Simulation summary

crystal & space group & case & method & distance from the Be atom to its nearest neighbour, S (charge 0) [Å] & displacement of the Be atom from the lattice site (charge 0) [Å] & distance from the Be atom to its nearest neighbour, S (charge -1) [Å] & displacement of the Be atom from the lattice site (charge -1) [Å] & distance from the Be atom to its nearest neighbour, S (charge -2) [Å] & displacement of the Be atom from the lattice site (charge -2) [Å] \\
\hline
2H-moly disulfide & No. 194 & Be-on-Mo substitution & hybrid DFT (HSE06) & 2.02 & 0.80 & 2.02 & 0.80 & 2.03 & 0.74 \\